{"compound": "ordered Si0.875Ge0.125", "space_group": "P-43m, No. 215", "system": "-1.2% biaxial strain in the (001) plane", "method": "r2SCAN", "volumetric mass density [g/cm^3]": 2.782, "mean nearest-neighbor separation [Å]": 2.350, "minimum distance from Ge to its nearest neighbors [Å]": 2.378, "longest Ge–X distance (X = first-shell neighbor) [Å]": 2.378, "strain along the (001) plane normal [%]": 0.870}